Compound; System; Theory; Remark; Result
amorphous SiO2 surface bearing 4.1 OH per square nanometre; etch step (*O)2SiF(OH) + H2O(g) → (*O)SiF(OH)2 + *OH (H2O breaking the Si-O back bond), at a site where one Si atom starts bonded to F at 1.59, O at 1.59, O at 1.61, O at 1.63 Å, 1.45 nm² cell; transition-state theory on ωB97M-V//r2SCAN+rVV10 with a CCSD(T) cluster correction; "r2SCAN+rVV10 missed its lab check on barriers; one patch of a glass that a learned potential made; one site of one small amorphous model; the reference surface relaxed to a lower form; the surface is metastable, as it has a lower form"; "lg(r/s⁻¹) per free surface site at 250 °C, starting from the gas at a pressure of 1 Torr -6.2; lg(r/s⁻¹) per free surface site at 600 °C, starting from the gas at a pressure of 1 Torr -2.9; base-10 logarithm of the forward rate constant in s⁻¹ at 25 °C, with the adsorbed state as the initial state -13.4; base-10 logarithm of the forward rate constant in s⁻¹ at 250 °C, with the adsorbed state as the initial state -2.6; base-10 logarithm of the forward rate constant in s⁻¹ at 600 °C, with the adsorbed state as the initial state 3.2"
slab of Si(110) whose top-layer atoms are each capped with one H; etch step (*Si)(*SiH)2SiH + H2O(g) → (*Si)(*SiH)SiH(OH) + *SiH2 (H2O breaking the Si-Si chain bond), 1.25 nm² cell; transition-state theory on rev-vdW-DF2//r2SCAN+rVV10; r2SCAN+rVV10 missed its lab check on barriers; "log10 of the rate of passage through the TS in s⁻¹ per free site from the gas-phase reactant at 1 Torr and 25 °C -24.3; log10 of the rate of passage through the TS in s⁻¹ per free site from the gas-phase reactant at 1 Torr and 250 °C -12.8; log10 of the rate of passage through the TS in s⁻¹ per free site from the gas-phase reactant at 1 Torr and 600 °C -6.6; log10 of the forward rate constant (s⁻¹) at 25 °C, starting from the adsorbed reactant -17.9"